r2SCAN + T-matrix and Boltzmann transport run on corundum (Al2O3), point defect Be_Al, charge state +3, off-center Be, phonon-carrier scattering neglected, directionally averaged (remark: this method missed its lab check on dopants that give free carriers; the defect's scattering is probably a little low) finished: critical defect concentration for a 10% drop in κL at 300 K = 2.7e+19 cm⁻³, critical defect concentration for a 50% drop in κL at 300 K = 3.9e+20 cm⁻³
PBE0-D3(BJ)/SMD//B3LYP-D4 run on hydrolytic cleavage of the silicon–carbon bond of the low-k organosilicate model compound SiF3-CH3 by H3O⁺ in aqueous acid, associative attack at 1 molar etchant, with 2 more water molecules included explicitly (remark: this method missed its lab check; the change with temperature is unreliable; probably too high, as the hydronium must stay beside the bond) finished: log10 k (Eyring, per bond, k in s⁻¹, 80 °C, 1 M etchant) = -15.4, log10 k (Eyring, per bond, k in s⁻¹, 160 °C, 1 M etchant) = -11.8
HISS run on alpha-quartz SiO2 (space group P3_221), point defect Te_O, spin state with total moment 1 μB for defect charge +3 and 2 μB for defect charge +2 (remark: it has rearranged away from the named sites; an unsure charge correction; the carrier changes its orbital on the way; such barriers missed their lab check, and real ones can be far lower) finished: classical hole trapping barrier from configuration-coordinate potential energy curves, defect charge +2 before capture = 0.15 eV, Marcus activation energy for hole capture by the defect in charge state +2 = 0.13 eV
r2SCAN+rVV10 run on shorted FeCAP made of (001)-oriented Pca21 HfO2 and Re(0001) electrodes, 8 cation planes thick, hcp Re strained to fit the film, abrupt single-domain model, polarization counted from cubic fluorite, planes counted from the interface that the polarization points away from (remark: not checked against measurements; the electrode is strained by up to 5.3%) finished: plane-resolved DOS at E = EF in cation plane no. 7 = 0.0050 per eV per cation, plane-resolved DOS at E = EF in cation plane no. 8 = 0.14 per eV per cation
rev-vdW-DF2 on r2SCAN+rVV10 geometries run on amorphous SiN:H network in which H makes up 20% of the atoms (Si44N62H26 cell), one He atom, passing through the bottleneck of one cell (ring of 6 Si and 6 N), centred 1.3 Å from the nearest atom of the undeformed glass, tightest contact He to H at 1.67 Å (remark: not checked against measurements; the glass is a bond-switching model) finished: permeation activation energy EP (maximum along the most favorable pathway through the glass, measured from the free gas) = 1.19 eV, diffusion barrier (highest point on the lowest-barrier path through the glass, relative to the lowest-energy site) = 1.25 eV
vdW-DF2 run on COS adsorbed on bare Co(0001), coverage 1.19 per nm², intact (remark: the same calculation in r2SCAN+rVV10 missed its lab check; at best metastable, as a reacted form is lower in r2SCAN+rVV10) finished: adsorption energy (negative if bound) = -0.23 eV
scalar-relativistic MP2 run on an isolated pair of neutral Sb and I atoms, lowest electronic state found, head-on collision, by centre-of-mass energy (remark: not checked against measurements) finished: distance of closest approach at 1 eV = 2.132 Å, distance of closest approach at 3 eV = 2.036 Å, distance of closest approach at 10 eV = 1.842 Å, distance of closest approach at 30 eV = 1.593 Å, distance of closest approach at 100 eV = 1.280 Å, distance of closest approach at 300 eV = 1.013 Å
transition-state theory on optB88-vdW//r2SCAN+rVV10 run on OH-terminated amorphous HfO2 (6.7 OH nm⁻²), reaction O-H* + Hf(MeCp)2Me2 → O-Hf(MeCp)2Me* + CH4 (Hf(MeCp)2Me2 = dimethylbis(methylcyclopentadienyl)hafnium) at a full inhibitor layer of butanethiol (bound by BuSH + OH* → C4H9S* + H2O; 3.3 per nm²), 1.19 nm² periodic slab, gas held at 10 Pa (remark: not checked against measurements; a surface atom is drawn up, over an unknown barrier; an unconfirmed saddle; one patch of a glass that a learned potential made; with estimated vibrations) finished: common logarithm of the net per-site reaction rate in s⁻¹ at 150 °C, competition from other reactions ignored = -16.2, common logarithm of the net per-site reaction rate in s⁻¹ at 250 °C, competition from other reactions ignored = -13.7, common logarithm of the net per-site reaction rate in s⁻¹ at 350 °C, competition from other reactions ignored = -12.0
HSE06 hybrid DFT run on anatase TiO2 (space group I41/amd), Y on Ti's site, charge +1, spin 1, about D2d symmetry, nucleus: O with 3 Ti at 1.92 to 1.99 Å, 2.68 Å from the atom with the most spin, mean of 8 alike (remark: a lower, rearranged state exists) finished: ¹⁷O principal hyperfine coupling constant (smallest in magnitude) = -1.62 MHz, intermediate-magnitude principal value of the ¹⁷O hyperfine tensor = -1.64 MHz, largest-magnitude principal value of the ¹⁷O hyperfine tensor = -11.1 MHz, core-polarisation term of the isotropic ¹⁷O HFCC = 2.58 MHz
PBEsol ΔSCF on HSE06 geometries run on SiO2/Si(110) structure after nitridation, O atom (bonded to 2 Si at 1.61 to 1.64 Å with an angle of 161°; 3.1 Å from the defect's centre; 0.7 Å into the amorphous SiO2 from the interface) at a Si dangling bond (backed by three Si, a centre of the Pb family) (charge 0; spin moment 1 μB; 0.8 Å into the Si from the interface) in a stack (remark: atoms' shifts narrowly missed their lab check; one small model of the interface; the mean of any spin-split line) finished: O 1s XPS peak shift toward higher binding energy from the average position inside the amorphous SiO2 before the defect is introduced = -0.91 eV
r2SCAN meta-GGA run on hexagonal ZnO (P63mc) with Nb substituting for 2.78% of the Zn atoms (1.2×10²¹ cm⁻³), periodic array of neutral dopants, at the undoped r2SCAN lattice, a competing form, site symmetry 3m (remark: not checked against measurements) finished: energy relative to the preferred form with site symmetry m = 0.05 eV, interatomic distance from Nb averaged over its first nearest neighbors (1NN) = 2.008 Å, shortest Nb nearest-neighbor distance = 1.985 Å, largest first-shell Nb–neighbor separation = 2.076 Å, Nb off-center displacement = 0.26 Å, magnetic moment per dopant atom = 1.53 μ_B
DD-PBE0 on HSE06 geometries run on wurtzite GaN (space group P6_3mc), point defect Cr_Ga, charge +1, spin 1, about C3v symmetry, nucleus: N with 1 Cr at 1.88 Å and 3 Ga at 1.99 Å, 1.88 Å from the atom with the most spin, mean of 4 alike finished: isotropic hyperfine parameter A_iso of ¹⁴N = -4.13 MHz, ¹⁴N dipolar HFCC A_dip (A∥ = A_iso + 2A_dip) = -0.96 MHz, ¹⁴N quadrupole coupling constant e²qQ/h = 0.07 MHz, Voronoi spin population of the atom = -0.018 electrons